* amorphous In-Ga oxide (In:Ga = 3:1), In atom (bonded to 5 O; 3.82 Å from the defect) at interstitial H (charge -1; as H on metal; nearest metals Ga at 1.7 Å, In at 2.3 Å, Ga at 2.9 Å, Ga at 3.2 Å and In at 3.3 Å): r²SCAN (remark: such values missed their lab check, which had only other elements; a learned potential made the glass; usually not the lowest form at this charge; the sign means little, as η is near 1) ¹¹⁵In quadrupole coupling C_Q (eQV_zz/h) 278 MHz, quadrupole asymmetry parameter η 0.99